Computed values

According to r²SCAN, CrB-type NbB (Cmcm) has a density of states within about 0.4 eV of the Fermi energy of 0.230 states/eV per atom.